First-principles data

r²SCAN gives N replacing O near the interface of an amorphous HfO$_{2}$ layer on amorphous InGa$_{3}$Zn$_{2}$O$_{8}$ (0.6 Å deep in the a-InGa$_{3}$Zn$_{2}$O$_{8}$ layer measured from interface 1, bonded to 1 Ga, 1 Hf and 1 Zn) (remark: one site in one model; shallow levels aren't counted; includes a wider rearrangement of the stack; a more oxidized form may be more stable) a preferred charge state for a Fermi level at the valence band top of amorphous InGa$_{3}$Zn$_{2}$O$_{8}$ of 5 e and a stable charge state at the CBM of amorphous InGa$_{3}$Zn$_{2}$O$_{8}$ of 2 e.